DFT results

According to TASK, interstitial C near the interface of nitrided SiO2 on the polar faces of 4H-SiC (5.9 Å into the 4H-SiC from interface 1, the Si face, (0001), of 4H-SiC against nitrided SiO2, bonded to 1 C + 2 Si at charge +2, bonded to 1 C + 3 Si at charge -2) (remark: one site in one model; shallow levels aren't counted; its rebonding leaves an atom further out short of a bond) has a stable charge with the Fermi level at the VBM of 4H-SiC of 2 e and a stable charge with the Fermi level at the CBM of 4H-SiC of -2 e.